Cu2 Ge1 Hg1 S1 Se1 Te2 (#8)
functional: DFT-HSE06
remark: doubtful: it includes the strain energy of another functional's geometry
energy of mixing from Cu2HgGeS3Se and Cu2HgGeTe3Se in the Cm structure: 24.08 meV/atom

Cu2 Ge1 Hg1 S2 Se1 Te1 (#8)
functional: DFT-HSE06
remark: doubtful: it includes the strain energy of another functional's geometry
energy of mixing from Cu2HgGeS3Se and Cu2HgGeTe3Se in the Cm structure: 24.29 meV/atom